Pd2Si (palladium silicide) (P-62m, no. 189), iron substitutional on silicon, lowest of the nonequivalent sites, elemental-reference or zero-vacancy-energy bounds for the rich limits, equilibrium with other compounds disregarded | RPBE on r2SCAN geometries (remark: not checked against measurements) | solution energy (Pd-rich, Fe from bulk Fe): -0.05 eV | solution energy (Si-rich, Fe from bulk Fe): 1.93 eV